Calculated properties

Task: estimate the PBEsol result for cubic K$_2$TeBr$_6$ (-1% strain applied along the [001] axis) (remark: doubtful).
Answer: directional harmonic mean hole mass ⟨1/m$_h$*⟩⁻¹ 1.368 m0

Q: What does PBEsol give for InAl$_6$Sb$_7$ (R3, No. 146)?
A: The directional harmonic mean hole mass ⟨1/m$_h$*⟩⁻¹ is 0.155 m0.

Task: estimate the r2SCAN result for cubic AuNa3Te2 (I4132) (uniaxially strained by +3.6% along [111]) (remark: doubtful).
Answer: directional harmonic mean hole mass ⟨1/m$_h$*⟩⁻¹ 2.116 m0

Task: estimate the PBEsol+SOC result for CeCs2Cl6 (Fm-3m) (remark: doubtful).
Answer: directional harmonic mean hole mass ⟨1/m$_h$*⟩⁻¹ 2.204 m0

Q: What does PBEsol give for Bi$_2$S$_3$ (P2$_1$/m, No. 11) (in the unit cell of Bi$_2$Se$_3$) (remark: doubtful)?
A: The directional harmonic mean hole mass ⟨1/m$_h$*⟩⁻¹ is 1.324 m0.

Task: estimate the HSE06+D3 result for C9H6FNO3Te (P-1) (remark: doubtful).
Answer: directional harmonic mean hole mass ⟨1/m$_h$*⟩⁻¹ 2.981 m0

Task: estimate the rVV10 result for SnPt$_2$S$_3$Se$_3$ (P3m1, No. 156) ((0001) plane strained biaxially by -0.8%) (remark: doubtful: the gap is so narrow that the bands may be inverted).
Answer: directional harmonic mean hole mass ⟨1/m$_h$*⟩⁻¹ 0.743 m0

Task: estimate the LMBJ result for Na$_2$InGaS$_4$ (Amm2, No. 38) (remark: doubtful).
Answer: directional harmonic mean hole mass ⟨1/m$_h$*⟩⁻¹ 2.268 m0

Task: estimate the PBEsol result for cubic YKCs2Br6 (Fm-3m) (+3.6% biaxial strain in (001), no Poisson relaxation) (remark: doubtful).
Answer: directional harmonic mean hole mass ⟨1/m$_h$*⟩⁻¹ 1.889 m0

Q: What does LDA give for C$_4$H$_{21}$NO$_6$ (P2$_1$/m, No. 11) (at 1 GPa) (remark: doubtful: the cell isn't fully relaxed)?
A: The directional harmonic mean hole mass ⟨1/m$_h$*⟩⁻¹ is 4.768 m0.

Task: estimate the WC result for AgInGeSe$_4$ (I$\bar{4}$, No. 82).
Answer: directional harmonic mean hole mass ⟨1/m$_h$*⟩⁻¹ 0.191 m0

Task: estimate the HSE06 result for Ca$_2$AlNbO$_6$ (C2/m, No. 12) (remark: doubtful).
Answer: directional harmonic mean hole mass ⟨1/m$_h$*⟩⁻¹ 1.739 m0

Task: estimate the PBEsol result for Al$_5$PAs$_3$Sb (C222, No. 21) (C2 configuration, 40% heteroatomic pairs).
Answer: directional harmonic mean hole mass ⟨1/m$_h$*⟩⁻¹ 0.249 m0, shear modulus (VRH average) 37.84 GPa, VRH Young's modulus 96.18 GPa, maximum phonon frequency at Γ (simulation cell) 412.9 cm⁻¹, Poisson's ratio from the Hill-averaged bulk and shear moduli 0.271 and estimated Vickers hardness (empirical correlation) 5.714 GPa

Task: estimate the PBEsol result for Ga$_3$AlN$_3$P (R3m, No. 160) (remark: doubtful: the gap is so narrow that the bands may be inverted).
Answer: directional harmonic mean hole mass ⟨1/m$_h$*⟩⁻¹ 0.350 m0

Q: What does MVS give for C18H10F2N2 (P21/c) (remark: doubtful)?
A: The directional harmonic mean hole mass ⟨1/m$_h$*⟩⁻¹ is 7.101 m0.

Task: estimate the PBEsol result for HgPtF6 (R-3) (remark: doubtful).
Answer: directional harmonic mean hole mass ⟨1/m$_h$*⟩⁻¹ 3.086 m0

Q: What does WC give for B$_2$SbAs (Cm, No. 8) (+2% strain applied along the [100] axis)?
A: The directional harmonic mean hole mass ⟨1/m$_h$*⟩⁻¹ is 0.277 m0, the energy difference ΔE with respect to the unstrained lattice is 4.577 meV/atom and the uniaxial tensile stress (negative in compression) is 4.530 GPa.

Task: estimate the PBEsol result for keatite (SiO$_2$) (P4$_3$2$_1$2, No. 96) (+2.4% shear deformation between [001] and [110]) (remark: doubtful).
Answer: directional harmonic mean hole mass ⟨1/m$_h$*⟩⁻¹ 3.352 m0

Q: What does r2SCAN give for MgCdHg$_2$Se$_4$ (I$\bar{4}$2m, No. 121)?
A: The directional harmonic mean hole mass ⟨1/m$_h$*⟩⁻¹ is 0.188 m0.

Task: estimate the r2SCAN result for CdZrO$_3$ (R$\bar{3}$c, No. 167).
Answer: directional harmonic mean hole mass ⟨1/m$_h$*⟩⁻¹ 2.241 m0

Task: estimate the mBEEF result for wolframite InTaO$_4$ (P2/c, No. 13) ((010) plane strained biaxially by +2%) (remark: doubtful).
Answer: directional harmonic mean hole mass ⟨1/m$_h$*⟩⁻¹ 4.205 m0

Q: What does r2SCAN give for alpha-Na$_2$UO$_4$ (+1.5% shear deformation between [010] and [100])?
A: The directional harmonic mean hole mass ⟨1/m$_h$*⟩⁻¹ is 3.319 m0, the energy difference ΔE with respect to the unstrained lattice is 0.290 meV/atom and the shear stress σ$_s$ is 0.449 GPa.

Task: estimate the TASK result for CFN (I4mm) (remark: doubtful).
Answer: directional harmonic mean hole mass ⟨1/m$_h$*⟩⁻¹ 4.574 m0

Task: estimate the r2SCAN result for HgMg$_4$Se$_2$Te$_3$ (R3m, No. 160) (+1.6% strain applied along the [11$\bar{2}$0] axis).
Answer: directional harmonic mean hole mass ⟨1/m$_h$*⟩⁻¹ 0.290 m0, energy difference ΔE with respect to the unstrained lattice 1.010 meV/atom and uniaxial tensile stress (negative in compression) 0.654 GPa

Task: estimate the WC result for scheelite-type CaMoO$_4$ (remark: doubtful).
Answer: directional harmonic mean hole mass ⟨1/m$_h$*⟩⁻¹ 2.067 m0

Task: estimate the PBEsol result for CsAs$_4$N$_3$O$_6$ (P6/mmm, No. 191) (+1.8% shear deformation between [1$\bar{1}$00] and [11$\bar{2}$0]) (remark: doubtful).
Answer: directional harmonic mean hole mass ⟨1/m$_h$*⟩⁻¹ 2.387 m0

Task: estimate the PBEsol result for BaSr$_2$Ti$_3$O$_9$ (P$\bar{3}$m1, No. 164) (+1.6% strain applied along the [11$\bar{2}$0] axis) (remark: doubtful: the result may have an error that comes from the set-up or the analysis).
Answer: directional harmonic mean hole mass ⟨1/m$_h$*⟩⁻¹ 1.180 m0

Task: estimate the vdW-DF result for In$_2$Ti$_2$O$_7$ (C2/m, No. 12).
Answer: directional harmonic mean hole mass ⟨1/m$_h$*⟩⁻¹ 1.553 m0, shear modulus (VRH average) 38.47 GPa, VRH Young's modulus 104.0 GPa, Poisson's ratio from the Hill-averaged bulk and shear moduli 0.352 and polycrystalline longitudinal elastic wave velocity v$_l$ 6.114 km s⁻¹

Task: estimate the PBEsol result for SnSeO$_5$ (C2/c, No. 15) (at 3 GPa).
Answer: directional harmonic mean hole mass ⟨1/m$_h$*⟩⁻¹ 2.664 m0 and median optical transition energy E$_{med}$ 8.142 eV

Q: What does GLLB-SC give for C$_6$H$_6$N$_2$O$_4$S (Cc, No. 9) (+2.25% shear deformation between [001] and [010]) (remark: doubtful)?
A: The directional harmonic mean hole mass ⟨1/m$_h$*⟩⁻¹ is 3.248 m0.

Q: What does TASK give for B$_3$AlN$_2$As$_2$ (Pm, No. 6)?
A: The directional harmonic mean hole mass ⟨1/m$_h$*⟩⁻¹ is 0.277 m0.

Q: What does TASK give for Mg2Lu2O5 (P63/mmc)?
A: The directional harmonic mean hole mass ⟨1/m$_h$*⟩⁻¹ is 1.788 m0 and the median optical transition energy E$_{med}$ is 11.78 eV.